MgZn3O4(11-20) surface (P3m1, trigonal), 8.1 Å film by vdW-DF -> EA 3.68 eV
BaSr3Mg2P3Cl3 (Cm, monoclinic) by SevenNet-0 (machine-learned potential) -> maximum phonon frequency at Γ (simulation cell) 362.9 cm-1
BC8 C by DFT-r2SCAN -> calculated band gap 2.68 eV; vs expt.: C (phase not stated): band gap = 5.48 eV (0 K, indirect)
Ta2VB6 (R-3m, rhombohedral) by DFT-PBE -> density of states within about 0.4 eV of the Fermi energy 0.405 states/eV per atom
Lu4S5O(100) surface (C2, monoclinic), 4.9 Å film by DFT-r2SCAN -> average distance from each atom to its closest neighbor 2.453 Å, extent of the slab's atomic coordinates along the surface normal 3.210 Å, minimum nearest-neighbour distance 2.216 Å
AlVC2(10-10) surface (P6_3mc, hexagonal), 14.2 Å film by DFT-PBEsol (remark: doubtful: the gap is so narrow that the bands may be crossed or inverted) -> calculated lowest direct band-gap energy E_dir 0.140 eV
CaPd2Ge2 (I4/mmm, tetragonal) by PET-OMat-S (machine-learned potential) -> enthalpy of formation -0.71 eV per atom
In4Ga2AsP5 (Cm, monoclinic) by DFT (LDA) -> conduction-band effective mass 0.05 mₑ
Cd9TeSe8 (R3m, rhombohedral), far pair by Stillinger-Weber (force field) -> pairwise interaction energy ΔE_int (positive = repulsive) -0.044 eV
Sn3Si3C2Ge4 (Pmm2), As substituting for Ge (site 4 of 4), 25% As by DFT-r2SCAN -> density of states within about 0.4 eV of the Fermi energy 0.248 states/eV per atom
InGa3AlP5 (R3m, rhombohedral) by DFT-PBEsol -> enthalpy of formation -0.37 eV per atom
MgSc2GeO6 (P2_1/c, monoclinic), P incorporated on the O sublattice (P_O) (site 1 of 3), 1 in 24 by DFT-PBEsol -> cell spin magnetic moment 1 μB, maximum local spin moment 0.304 μB
TaNb2N3 (P-6m2, hexagonal), neutral missing N atom (v_N) (next to 6 Nb), 24-atom cell, from the pure elements by PET-MAD-S 1.6 (machine-learned potential) -> formation energy E_f 3.44 eV
ScAlN2(110) surface (P4/mmm, tetragonal), 6.4 Å film by DFT-PBE -> ionization potential 3.49 eV
CuAsS, (001) slab, about 11 Å thick, with Bi for the outermost As by DFT-PBEsol -> workfunction 4.30 eV
Ga2AsCl(100) surface (Pmn2_1, orthorhombic), 8.0 Å film by DFT (LDA) -> ionization potential 5.38 eV